crystal, case, functional, remark, ⁷¹Ga C_Q [MHz]
amorphous InGaZnO4 generated with a cooling rate of 270 K/ps, "Ga atom (bonded to 4 O; 2.62 Å from the defect) at interstitial H (charge +1; as a hydroxyl; nearest metals Ga at 2.4 Å, Ga at 2.6 Å, In at 2.7 Å, In at 2.8 Å and Ga at 2.9 Å)", LAK on r2SCAN geometries, such values missed their lab check; a learned potential made the glass, 21.4